Computed values

According to ωB97M-V//ωB97X-D3(BJ), gaseous GeMe(OMe)2 (name: dimethoxo(methyl)germanium) has a root-mean-square radius of the orbital emptied by vertical ionization of 1.8 Å. According to ωB97M-V//ωB97X-D3(BJ), gaseous AlMe(vinyl) (name: methyl(vinyl)aluminium) has a root-mean-square radius of the orbital emptied by vertical ionization of 1.9 Å.